Computed values

[HISS] germanium dangling bond with two Ge neighbors and one O neighbor, near the interface between Ge(001) and GeO2, 0.9 Å into the Ge from interface 1, total charge -1, reaction: Ge-H → H in one of that atom's back bonds (remark: one path at one site in one model; a carrier stays in the bands, so the reacting atoms have another charge; not checked against measurements): forward barrier height = 1.64 eV, E_a,rev = 0.70 eV, reaction energy, ΔE = 0.94 eV